Simulation summary

With GGA-PBE, we obtain for YScGeSiO7 in P1 a ΔE$_{mix}$ vs. Cm Y$_2$GeSiO$_7$ and Cm Sc$_2$GeSiO$_7$ of -3.186 meV/atom.